With a mean-field microkinetic model on optB88-vdW//rev-vdW-DF2 (worse than guessing on published processes), we obtain for thermal Mo ALD on Mo(110) (MoO2(acac)2/purge/Al(CH3)3/purge) (doses: 10 Pa for 2 s then 100 Pa for 10 s, with 5 s purges, acac: acetylacetonate) (remark: this model missed its lab check; the model has no sink for the precursor's carbon, so any that stays limits growth; saturation is unsure, as dense layers rebuild the surface; no growth of Mo, with solid Al2O3 favoured; that may be false, as this functional puts deposition too far uphill) a net growth per cycle (GPC) of Mo at 300 °C of 0.00 atoms/nm².